Computed values

Calculations on orthorhombic Al2GdCeO6 (Imm2) with r2SCAN+U yield an E_f of -3.7 eV per atom. Calculations on tetragonal AuAg2Mg3 (P4/mmm) with r2SCAN meta-GGA yield an E_f of -0.3 eV per atom. Calculations on monoclinic U2AgNa2Se6 (C2/m) with r2SCAN+rVV10 yield an E_f of -1.2 eV per atom. With r2SCAN+rVV10, we obtain for monoclinic PuPbRb2S4 (P2/m) an E_f of -1.5 eV per atom.